Calculated properties

Co2RhPd12 [C2/m] was studied in HISS (remark: doubtful: the cells may be in different spin or electronic states, so their differences needn't come from the stated change), where its magnetic moment equals 0.7 μB per atom. Within HSE06, Mn4FePtNi4(110) surface [P4/m] (slab thickness = 4.7 Å) is found to have a magnetic moment of 2.4 μB per atom. Within PBEsol+SOC, SrAgCrTe3(001) surface [P21/m] (slab thickness = 9.4 Å) is found to have a magnetic moment of 0.5 μB per atom. The (100) surface of Pt2Ni [I4/mmm] (4.1 Å film) was studied in N12, where its magnetic moment equals 0.6 μB per atom.